Within r²SCAN+rVV10 on rescaled rev-vdW-DF2 geometries, a single N_Si defect in the first atomic layer of Co/Si-terminated CoSi(100) (N relaxes off the site) (remark: the same calculation in rev-vdW-DF2 missed its lab check on pure metals; the slab may have a lower magnetic state) is found to have a segregation energy (from the like site 4.4 Å deep, negative if this site is favored) of -1.81 eV.
Within PBEsol on r²SCAN geometries, Mn replacing Zn at the I<sub>2</sub> fault, (0001) plane, in zinc oxide (space group P6<sub>3</sub>mc) (charge 0) (remark: not checked against measurements) is found to have a segregation energy (on the site nearest the fault plane, negative if bound) of -0.029 eV.
Within RPBE on r²SCAN geometries, Y substituting for Pt at an intrinsic stacking fault (ISF) on (111) in platinum (space group Fm-3m) (remark: not checked against measurements) is found to have a segregation energy (on the site nearest the fault plane, negative if bound) of -0.244 eV.
Tin on a gallium site at an antiphase domain boundary lying on (110) in gallium arsenide (space group F-43m) (after sliding sideways from the ideal structure, charge +1) was studied in HSE06 on r²SCAN geometries (remark: not checked against measurements), where its segregation energy (on the site nearest the fault plane, negative if bound) equals -0.277 eV.
Cu on Zn's site at the coherent twin boundary on (111) in ZnSe (space group F-43m) (a rotation twin, charge -1) was studied in HSE06 on r²SCAN geometries (remark: not checked against measurements), where its segregation energy (on the site nearest the fault plane, negative if bound, from the side of the polar fault on which the guest's energy is lower) equals 0.007 eV and its segregation energy (on the lowest site near the fault, negative if bound, from the side of the polar fault on which the guest's energy is lower) equals -0.001 eV.
Within r²SCAN (VASP), In substituting for Si at an intrinsic stacking fault (ISF) on (111) in silicon carbide (space group F-43m) (charge -1) (remark: not checked against measurements; uncertain by about 0.01 eV from the potential step across the fault) is found to have a segregation energy (on the site nearest the fault plane, negative if bound, from the side of the polar fault on which the guest's energy is lower) of 0.034 eV and a segregation energy (on the lowest site near the fault, negative if bound, from the side of the polar fault on which the guest's energy is lower) of -0.043 eV.
P on As's site at the coherent twin boundary on (111) in InAs (space group F-43m) (a rotation twin, charge 0) was studied in HSE06 on r²SCAN geometries (remark: not checked against measurements), where its segregation energy (on the site nearest the fault plane, negative if bound) equals 0.001 eV and its segregation energy (on the lowest site near the fault, negative if bound) equals -0.001 eV.
Within PBEsol on r²SCAN geometries, Zr replacing Ti at the metal-centered coherent twin boundary (cations on the twin plane), (111), in titanium nitride (space group Fm-3m) (remark: not checked against measurements) is found to have a segregation energy (on the site nearest the fault plane, negative if bound) of -0.327 eV.
Within BEEF-vdW on rescaled rev-vdW-DF2 geometries, one Ti atom filling a single Co vacancy 0.7 Å beneath the Si-terminated (111) facet of CoSi<sub>2</sub> (remark: the same calculation in rev-vdW-DF2 missed its lab check on pure metals; the thin clean slab is slightly more stable with its upper planes slid; reference state: metastable, as the impurity lies lower away from the site) is found to have a segregation energy (from the like site 3.8 Å deep, negative if this site is favored) of -0.73 eV.
Substitutional Be on the Cu site at the (111) extrinsic stacking fault in copper (space group Fm-3m) was studied in PBEsol on r²SCAN geometries (remark: not checked against measurements), where its segregation energy (on the site nearest the fault plane, negative if bound) equals -0.016 eV and its segregation energy (on the lowest site near the fault, negative if bound) equals -0.036 eV.
Within HSE06 on r²SCAN geometries (VASP), substitutional Al solute on the B site at a coherent (111) twin boundary in boron phosphide (space group F-43m) (a rotation twin, charge 0) (remark: not checked against measurements) is found to have a segregation energy (on the site nearest the fault plane, negative if bound) of -0.091 eV and a segregation energy (on the lowest site near the fault, negative if bound) of -0.099 eV.
Within HSE06 on r²SCAN geometries (VASP), Sc on Ga's site at the coherent twin boundary on (111) in GaP (space group F-43m) (a rotation twin, charge 0) (remark: not checked against measurements) is found to have a segregation energy (on the site nearest the fault plane, negative if bound) of -0.043 eV and a segregation energy (on the lowest site near the fault, negative if bound) of -0.059 eV.
Within rev-vdW-DF2, a single F-for-Si substitution 0.6 Å beneath the terminating Ni layer of δ-Ni<sub>2</sub>Si(100) (axes b < a < c, F relaxes off the site) (remark: this method missed its lab check on pure metals) is found to have a segregation energy (from the like site 3.5 Å deep, negative if this site is favored) of -2.07 eV.
Within PBEsol on r²SCAN geometries, substitutional Mn solute on the Ta site at a coherent (112) twin boundary in tantalum (space group Im-3m) (after sliding sideways from the ideal structure) (remark: not checked against measurements; the reference site may not be converged; this method finds another magnetic state) is found to have a segregation energy (on the site nearest the fault plane, negative if bound) of 0.084 eV.
Within RPBE on r²SCAN geometries, H_i at the I2 fault lying in the (0001) plane in ruthenium (space group P6<sub>3</sub>/mmc) (remark: not checked against measurements) is found to have a segregation energy (on the lowest site in the fault, negative if bound) of -0.166 eV.
Tl substituting for Si at an intrinsic stacking fault (ISF) on (111) in silicon (space group Fd-3m) (charge -1) was studied in PBEsol on rescaled r²SCAN geometries (VASP) (remark: not checked against measurements), where its segregation energy (on the site nearest the fault plane, negative if bound) equals -0.110 eV.